Relaxed structures from a DFT study of the aqueous equilibrium [Ca(C2HO4)(H2O)6]⁺ ⇌ [Ca(C2O4)(H2O)6] + H⁺; ligand, in any protonation state: oxalate

They can include metastable forms and fragments. Learned potentials proposed many of the starting structures.

A dissolved species (2 C, 1 Ca, 13 H and 10 O atoms, charge +1, singlet), relaxed in B3LYP-D4 in a continuum of water:
26
pbc="F F F"
Ca 0.305 0.281 -0.195
O 0.345 -1.369 1.555
C -0.57 -2.212 1.714
O -0.678 -3.112 2.566
C -1.74 -2.105 0.689
O -1.752 -1.265 -0.193
O -2.708 -2.982 0.846
O -1.481 1.482 0.969
O 1.202 2.342 -1.153
O -1.127 0.933 -2.109
O 1.402 1.433 1.725
O 2.715 -0.232 -0.283
O 0.676 -1.53 -1.818
H -2.475 -3.546 1.617
H -1.321 2.3 1.464
H -2.357 1.593 0.567
H 1.915 2.835 -0.72
H 0.641 3.016 -1.566
H -1.419 1.851 -2.219
H -1.93 0.401 -2.23
H 1.226 2.372 1.888
H 1.302 1.008 2.591
H 3.321 0.382 0.159
H 3.174 -0.504 -1.093
H 1.414 -1.508 -2.447
H -0.079 -1.865 -2.326

A dissolved species (2 C, 1 Ca, 15 H and 11 O atoms, charge +1, singlet), relaxed in B3LYP-D4 in a continuum of water:
29
pbc="F F F"
Ca -0.694 -0.107 -0.426
O 1.622 0.07 0.419
C 2.171 0.324 1.51
O 1.631 0.626 2.602
C 3.73 0.261 1.543
O 4.415 -0.021 0.584
O 4.248 0.546 2.729
O 0.007 -2.369 0.191
O 0.076 2.143 -1.022
O -2.78 -1.354 0.205
O -1.795 -0.714 -2.515
O 1.07 -0.645 -2.166
O -0.981 0.394 1.941
O -2.639 1.45 -0.507
H 3.5 0.739 3.338
H 0.928 -2.647 0.066
H -0.526 -3.154 -0.006
H -0.424 2.727 -1.612
H 1.007 2.286 -1.248
H -3.069 -2.089 -0.357
H -2.84 -1.695 1.11
H -2.711 -0.503 -2.75
H -1.343 -0.884 -3.354
H 1.161 -0.082 -2.95
H 1.85 -0.445 -1.619
H -0.085 0.558 2.332
H -1.536 1.138 2.217
H -2.568 2.361 -0.184
H -3.427 1.087 -0.072

A dissolved species (2 C, 1 Ca, 11 H and 9 O atoms, charge +1, singlet), relaxed in B3LYP-D4 in a continuum of water:
23
pbc="F F F"
Ca -0.116 -0.236 -0.445
O -0.735 0.951 1.663
C 0.207 1.393 2.302
O 0.052 2.02 3.445
C 1.677 1.246 1.804
O 1.795 0.647 0.706
O 2.552 1.732 2.541
O -0.768 1.846 -1.412
O 0.467 -2.162 0.836
O -0.843 -1.672 -2.242
O 1.664 -0.26 -2.056
O -2.431 -0.722 0.007
H 1.606 -0.442 -3.007
H -1.695 -2.129 -2.308
H -0.529 2.181 -2.29
H -2.881 -0.493 0.835
H 0.062 -3.042 0.816
H -1.52 2.384 -1.121
H 1.251 -2.245 1.401
H -0.264 -2.101 -2.891
H 2.506 0.202 -1.926
H -2.999 -1.376 -0.428
H 0.943 2.277 3.77

A dissolved species (2 C, 1 Ca, 9 H and 8 O atoms, charge +1, singlet), relaxed in B3LYP-D4 in a continuum of water:
20
pbc="F F F"
Ca 0.325 -0.468 -0.282
O -1.276 0.376 1.357
C -1.443 1.587 1.321
O -2.262 2.207 2.132
C -0.685 2.488 0.295
O 0.098 1.859 -0.466
O -0.935 3.701 0.345
O -0.158 -2.593 0.611
O -1.333 -0.718 -1.945
O 1.923 -1.111 -1.888
O 2.126 -0.133 1.211
H 0.225 -3.446 0.354
H 2.639 -0.806 1.685
H -1.697 -1.547 -2.292
H 1.761 -1.341 -2.816
H -1.701 -0.013 -2.501
H 2.886 -1.133 -1.773
H -0.802 -2.792 1.308
H 2.541 0.716 1.425
H -2.234 3.167 1.919

A dissolved species with 12 outer waters (2 C, 1 Ca, 37 H and 22 O atoms, charge +1, singlet), relaxed in B3LYP-D4 in a continuum of water:
62
pbc="F F F"
Ca 0.314 -0.638 0.152
O 0.8 -2.003 2.106
C 0.023 -2.872 2.564
O 0.131 -3.579 3.584
C -1.264 -3.097 1.721
O -1.472 -2.471 0.694
O -2.098 -4.001 2.179
O -1.676 0.474 1.111
O 0.953 1.255 -1.296
O -1.406 -0.498 -1.757
O 1.183 0.95 1.888
O 2.767 -0.927 0.041
O 0.811 -2.542 -1.374
H -1.714 -4.366 3.007
H -1.648 1.457 1.076
H -2.577 0.267 0.757
H 1.617 1.922 -0.991
H 0.171 1.77 -1.593
H -1.031 -0.815 -2.615
H -2.199 -1.058 -1.615
H 0.954 1.91 1.802
H 0.973 0.713 2.825
H 3.346 -0.234 0.416
H 3.177 -1.218 -0.799
H 1.7 -2.509 -1.79
H 0.205 -2.601 -2.13
O -1.766 3.19 0.514
H -2.562 3.709 0.702
H -1.809 2.948 -0.444
O 2.764 3.092 -0.385
H 3.352 3.564 -0.993
H 3.342 2.557 0.211
O 3.284 -1.911 -2.477
H 3.982 -2.358 -2.978
H 2.951 -1.169 -3.038
O 3.809 1.284 1.362
H 4.416 1.36 2.113
H 2.898 1.168 1.742
O -1.576 2.174 -1.984
H -1.701 1.188 -1.972
H -1.873 2.483 -2.852
O 1.94 0.16 -3.604
H 1.617 0.623 -2.787
H 2.265 0.852 -4.199
O 0.753 3.628 1.507
H -0.139 3.598 1.092
H 1.394 3.655 0.767
O -1.9 -0.609 3.625
H -2.678 -0.225 4.056
H -1.861 -0.185 2.732
O -4.247 0.077 0.233
H -4.435 0.776 -0.412
H -4.167 -0.746 -0.3
O 0.549 0.244 4.463
H -0.375 -0.061 4.278
H 0.452 1.014 5.042
O -3.52 -2.207 -1.08
H -3.922 -2.945 -1.562
H -2.911 -2.593 -0.413
O -0.227 -1.46 -4.024
H -0.696 -1.3 -4.856
H 0.562 -0.866 -4.041

A dissolved species with 12 outer waters (2 C, 1 Ca, 39 H and 23 O atoms, charge +1, singlet), relaxed in B3LYP-D4 in a continuum of water:
65
pbc="F F F"
Ca -0.123 -0.884 0.291
O 1.911 -0.449 1.532
C 2.233 -0.172 2.703
O 1.509 -0.134 3.728
C 3.734 0.169 2.963
O 4.596 0.159 2.106
O 4.001 0.471 4.219
O 0.055 -3.306 0.289
O 0.645 1.385 -0.486
O -2.586 -1.79 0.385
O -0.996 -1.008 -1.966
O 1.83 -1.371 -1.317
O -0.599 -1.511 2.739
O -1.657 0.915 1.18
H 3.158 0.401 4.723
H 0.753 -3.743 -0.245
H 0.016 -3.78 1.15
H 0.079 1.742 -1.212
H 1.57 1.552 -0.783
H -3.109 -1.411 -0.36
H -2.582 -2.748 0.239
H -1.933 -0.791 -2.145
H -0.457 -0.69 -2.72
H 1.656 -0.993 -2.209
H 2.713 -1.026 -1.051
H 0.053 -0.973 3.252
H -1.489 -1.238 3.036
H -1.13 1.635 1.596
H -2.275 0.582 1.863
O -3.266 -0.692 2.765
H -4.155 -0.726 3.147
H -3.285 -1.217 1.929
O 2.127 -4.07 -1.39
H 2.092 -3.085 -1.496
H 1.824 -4.428 -2.238
O -1.021 2.333 -2.505
H -1.838 2.34 -1.944
H -1.143 1.573 -3.095
O -4.906 3.985 -0.031
H -5.502 3.687 0.675
H -4.472 4.772 0.336
O 4.302 -0.36 -0.588
H 4.404 -0.248 0.386
H 5.145 -0.709 -0.914
O -3.694 -0.444 -1.74
H -3.668 0.509 -1.467
H -4.523 -0.581 -2.221
O 3.196 1.982 -1.378
H 3.63 2.717 -0.92
H 3.713 1.171 -1.146
O -3.131 2.03 -0.834
H -3.752 2.726 -0.514
H -2.639 1.695 -0.043
O 0.251 2.786 1.824
H 0.506 2.407 0.946
H 0.017 3.709 1.646
O 0.997 -0.285 -3.726
H 1.264 0.668 -3.802
H 1.188 -0.694 -4.583
O 1.686 2.348 -3.664
H 2.294 2.281 -2.892
H 0.849 2.669 -3.283
O -0.258 -4.202 2.896
H 0.562 -4.418 3.364
H -0.368 -3.224 3
